{"compound": "ordered PtSe1.5Te0.5", "space_group": "No. 156", "method": "optPBE-vdW", "density of states within about 0.2 eV of the Fermi energy [states/eV per atom]": 0.305}
{"compound": "Ti2NbN3", "space_group": "No. 139", "method": "SOGGA", "density of states within about 0.2 eV of the Fermi energy [states/eV per atom]": 0.414}
{"compound": "Sc6Al2CO", "space_group": "No. 225", "method": "SCAN", "density of states within about 0.2 eV of the Fermi energy [states/eV per atom]": 0.480}
{"compound": "InGa3P3Bi", "space_group": "No. 160", "method": "HISS", "density of states within about 0.2 eV of the Fermi energy [states/eV per atom]": 0.020}
{"compound": "CoPt8", "space_group": "No. 139", "system": "at 15 GPa", "method": "DFT (LDA)", "density of states within about 0.2 eV of the Fermi energy [states/eV per atom]": 1.399, "spin polarization near E_F [%]": -33.22, "largest on-site spin moment [μB]": 1.934}
{"compound": "PdCu2", "space_group": "No. 12", "system": "at 8 GPa", "method": "optPBE-vdW", "density of states within about 0.2 eV of the Fermi energy [states/eV per atom]": 0.323}
{"compound": "C54 titanium disilicide", "space_group": "No. 70", "system": "+1% biaxial strain in the (010) plane", "method": "MS2", "density of states within about 0.2 eV of the Fermi energy [states/eV per atom]": 0.359}
{"compound": "Sr2CuO2F2", "space_group": "No. 139", "method": "DFT (LDA)", "density of states within about 0.2 eV of the Fermi energy [states/eV per atom]": 0.102}